crystal	case	functional	remark	quadrupole coupling C_Q of ¹⁷O [MHz]	field-gradient asymmetry η
amorphous InGaZnO4 of low density (4.75 g/cm³)	O atom (bonded to 2 In and 1 Zn; 3.13 Å from the defect) at an O vacancy holding one H (charge -1; as H on metal; the missing O was bonded to 2 In and 1 Zn; nearest metals In at 1.4 Å, In at 2.4 Å, Zn at 2.6 Å, Ga at 3.1 Å and In at 3.7 Å)	DFT (r2SCAN)	such values missed their lab check; a learned potential made the glass; metals trap two of the electrons, and in HSE06 such forms are almost never as stable as charge +1	4.33	0.43